Calculated properties

crystal; symmetry; method; result
Rb2SnP2(100) surface; Ibam; r2SCAN; specific surface energy 0.28 J/m²
LiCdAlP2; I2_12_12_1; r2SCAN; bulk modulus K 71 GPa
Ta4VSi3; I4/mcm; PBEsol; heat of formation -0.66 eV atom⁻¹
PbSnTe2; P4/m; r2SCAN+rVV10; "mass per unit volume 6.69 g cm⁻³; formation energy ΔE_cp relative to the most competing phases 126 meV/atom; crystal binding energy relative to isolated atoms 3.15 eV atom⁻¹"
Cs2W3O8F4; C2; r2SCAN; calculated electronic band gap 3.13 eV
Cd2Zn2PSe2Br; P222_1; r2SCANh; calculated electronic band gap 2.02 eV
KZr18C9Br18; P-3m1; r2SCAN; "shear modulus 16 GPa; Young's modulus E 39 GPa"
ThCu4Ag(311) surface; F-43m; BEEF-vdW, on RPBE's structures; energy of adsorption E_ad of carbon at the BEEF-vdW level 2.31 eV
Ga2Si2O7; P2_1/c; r2SCAN; bulk modulus K 156 GPa
LiAgZnSiO4; Pc; HSE06; heat of formation -1.95 eV atom⁻¹
Rh2AlSn; P4/mmm; r2SCAN; "shear modulus 49.8 GPa; Young's modulus E 137 GPa"
Hf3Ta2Si3B; P6_3/mcm; r2SCAN; magnetic moment 0.00 μB per atom